1. bare TiN(100), reaction [C5H9O2]* + Mo(CO)6 → [C5H9O2]Mo(CO)5* + CO at a full inhibitor layer of pivalic acid (bound by tBuCOOH → C5H9O2* + ½ H2; 3.9 per nm²), less one molecule per cell,, 1.78 nm² cell: optB88-vdW//r2SCAN+rVV10 (remark: not checked against measurements; from a constrained structure, not a true saddle; its electronic state is in doubt) activation barrier (from the adsorbed state) 4.80 eV
2. OH-terminated amorphous HfO2 (6.7 OH nm⁻²), reaction ZnEt2 → ZnEt* + Et* (ZnEt2 = diethylzinc), 1.19 nm² supercell: rev-vdW-DF2//r2SCAN+rVV10 (remark: r2SCAN+rVV10 missed its lab check on barriers; one patch of a glass that a learned potential made) activation barrier (from the adsorbed state) 0.66 eV, transition-state energy (relative to the separated reactants) -0.09 eV
3. W(110), with half a layer of O in threefold hollows (2×1), reaction C4H9S* → C4H8 + S* + H* at a full inhibitor layer of butanethiol (bound by BuSH → C4H9S* + ½ H2; 5.3 per nm²), 1.70 nm² cell: transition-state theory on r2SCAN+rVV10 (remark: this method missed its lab check on layers' densities and losses; a higher saddle may lie on the way; the loss may only thin the layer; with estimated vibrations) log10 of the net rate per site in s⁻¹, ignoring competing reactions (150 °C) -7.0, log10 of the net rate per site in s⁻¹, ignoring competing reactions (250 °C) -3.0, log10 of the net rate per site in s⁻¹, ignoring competing reactions (350 °C) -0.3, log10 of the net rate per site in s⁻¹, ignoring competing reactions (450 °C) 1.6
4. Cu (111), bare, reaction RuO4 → RuO3* + O* at a full inhibitor layer of 1-octanethiol (bound by OctSH → C8H17S* + ½ H2; 6.1 per nm²), 1.48 nm² supercell, gas pressure 10 Pa: transition-state theory on rev-vdW-DF2//r2SCAN+rVV10 (remark: not checked against measurements; from a constrained structure, not a true saddle; the top may be a constrained point on the way into the layer; with estimated vibrations) Arrhenius activation energy of the reaction from the adsorbed state (250 °C) 2.40 eV, log10 of the rate constant of the reaction from the adsorbed state in s⁻¹ (250 °C) -11.1, log10 of the reverse rate constant in s⁻¹ (250 °C) -4.9, log10 of the reaction probability per collision (250 °C) -21.3
5. Ru (0001), bare, reaction [C6H17N2Si]* + HfCp2Me2 → Me* + [C6H17N2Si]Hf(C5H5)2Me* (HfCp2Me2 = bis(cyclopentadienyl)dimethylhafnium) at a full inhibitor layer of bis(dimethylamino)dimethylsilane (bound by SiMe2(NMe2)2 → SiC6H17N2* + ½ H2; 1.9 per nm²), less one molecule per cell,, 1.57 nm² supercell: rev-vdW-DF2//r2SCAN+rVV10 (remark: not checked against measurements) reaction energy (from the separated reactants to the adsorbed products) 0.33 eV
6. a-Si3N4 with 4.3 NH2/nm² and 4.3 NH/nm², reaction [C9H21NO3Si]H* + Ru(EtCp)2 → [C9H21NO3Si]Ru(EtCp)* + EtCpH (Ru(EtCp)2 = bis(ethylcyclopentadienyl)ruthenium) at a full inhibitor layer of (3-aminopropyl)triethoxysilane (bound by APTES → SiC9H22NO3* + H*; 1.7 per nm²), 1.16 nm² supercell, gas pressure 10 Pa: transition-state theory on HSE06-D3(BJ)//r2SCAN+rVV10 (remark: not checked against measurements; a spectator ligand has slipped on or left its metal; an unconfirmed saddle; its edge-sharing tetrahedra may be unusually reactive; one patch of a glass that a learned potential made; the reference layer relaxed to a lower form; the separated products may be too high; the slab has a lower form; with estimated vibrations) log10 of the net rate per site in s⁻¹, ignoring competing reactions (150 °C) -37.1, log10 of the net rate per site in s⁻¹, ignoring competing reactions (250 °C) -30.3, log10 of the net rate per site in s⁻¹, ignoring competing reactions (350 °C) -25.7
7. Pt (111), bare, reaction Ru(tmm)(CO)3 → Ru(tmm)(CO)2* + CO* (Ru(tmm)(CO)3 = tricarbonyl(trimethylenemethane)ruthenium) at a full inhibitor layer of pyridine (bound by pyridine → C5H4N* + ½ H2; 4.2 per nm²), less one molecule per cell,, 1.67 nm² supercell: r2SCAN+rVV10 (remark: not checked against measurements; the inhibitors move aside, over an unknown barrier; the top may be a constrained point on the way into the layer) transition-state energy (relative to the separated reactants) -0.27 eV, shift of the transition-state energy by the inhibitor (inhibited less uninhibited surface, each at its best site) 3.42 eV
8. amorphous SiO2 with 4.1 OH per nm², reaction O-[C3H9Si]* + Si(OH)(OtBu)3 → O-Si(OtBu)3* + [C3H9Si]OH (Si(OH)(OtBu)3 = tris(tert-butoxy)(hydroxy)silane) at a full inhibitor layer of (dimethylamino)trimethylsilane (bound by SiMe3(NMe2) + H* → SiC3H9* + C2H7N; 2.8 per nm²), 1.45 nm² cell, gas at 10 Pa: transition-state theory on optB88-vdW//r2SCAN+rVV10 (remark: not checked against measurements; from a constrained structure, not a true saddle; one patch of a glass that a learned potential made; the slab has a lower form; with estimated vibrations) log10 of the rate constant of the reaction from the adsorbed state in s⁻¹ (250 °C) -20.9
9. OH-terminated amorphous Al2O3 (7.2 OH nm⁻²), reaction MoCl5 → MoCl4* + Cl* at a full inhibitor layer of benzoic acid (bound by PhCOOH + OH* → C7H5O2* + H2O; 4.5 per nm²), less one molecule per cell,, 1.11 nm² supercell, gas pressure 10 Pa: transition-state theory on r2SCAN+rVV10 (remark: not checked against measurements; from a constrained structure, not a true saddle; one patch of a glass that a learned potential made; the slab has a lower form; with estimated vibrations) log10 of the prefactor of the reaction from the adsorbed state in s⁻¹ (400 °C) 10.3, log10 of the rate constant of the reaction from the adsorbed state in s⁻¹ (400 °C) 0.9
10. a-MoO3 with 4.1 OH/nm² (Mo native oxide model), reaction O-H* + MoO2Cl2 → O-MoO2Cl* + HCl at a full inhibitor layer of ethanol (bound by EtOH + OH* → C2H5O* + H2O; 3.4 per nm²), 1.46 nm² supercell: r2SCAN+rVV10 (remark: not checked against measurements; from a constrained structure, not a true saddle; one patch of a glass that a learned potential made) transition-state energy (relative to the separated reactants) 0.14 eV, activation barrier (from the adsorbed state) 0.99 eV, shift of the transition-state energy by the inhibitor (inhibited less uninhibited surface, each at its best site) 0.11 eV
11. (0001)-oriented hexagonal La2O3 with a hydroxyl-terminated surface carrying 10.0 OH sites per nm², tricarbonyl(2,3-dimethylbutadiene)ruthenium adsorbed, 1.20 nm² supercell, gas pressure 10 Pa: transition-state theory on HSE06-D3(BJ)//r2SCAN+rVV10 (remark: not checked against measurements; the slab has a lower form; the surface has many forms, and lower ones may exist) log10 of the equilibrium fractional coverage by the intact molecule, ignoring reactions (250 °C) -4.9
12. model Ru native oxide: disordered RuO2 overlayer on Ru(0001), 3.8 OH per nm², reaction Ru(EtCp)2 → C14H17Ru* + H* (by C-H scission, and then H2O leaves to the gas; Ru(EtCp)2 = bis(ethylcyclopentadienyl)ruthenium) at a full inhibitor layer of pyridine (bound by pyridine → pyridine*; 1.9 per nm²), less one molecule per cell,, 1.57 nm² supercell: optB88-vdW//r2SCAN+rVV10 (remark: not checked against measurements; its electronic state is in doubt; one patch of a glass that a learned potential made) reaction energy (from the separated reactants to the adsorbed products) -0.77 eV, reaction energy (from the separated reactants to the separated products) 0.13 eV